Crystal  Space group  Functional  Remark  Theoretical band gap [eV]
tetragonal Lu2ZrP3 (lutetium zirconium phosphide)  I4/mmm  HISS  -  0.0
CaMgS2  Cmcm  HSE06 hybrid DFT  -  4.0
tetragonal Ir2CoGa intermetallic  P4/mmm  optB86b-vdW  not the ground state  0.0
TaNi2  P6/mmm  LAK  -  0.0